Computed values

vdW-DF2 gives N2H4 adsorption on TiN(111) carrying a complete O overlayer in the positions of the next N plane (coverage 1.08 per nm², intact) (remark: the slab relaxes otherwise than in r2SCAN+rVV10; an idealized termination) a shortest bond from adsorbate N to surface Ti of 2.18 Å.